At the r²SCAN level, trigonal TiCu2P2 [P-3m1] shows an ε2^inter(0.5 eV) of 24, an ε2^inter(0.75 eV) of 33, an ε2^inter(1 eV) of 29, an ε2^inter(1.25 eV) of 26, an ε2^inter(1.5 eV) of 22 and an ε2^inter(2 eV) of 22.

At the r²SCAN level, orthorhombic Li2PtCl6 [Pnnm] shows an E_hull of 24 meV atom⁻¹, a cohesive energy Ec of 3.14 eV atom⁻¹, a ρ of 3.60 g/cm3 and a spin-orbit-corrected formation energy per atom of -1.299 eV atom⁻¹.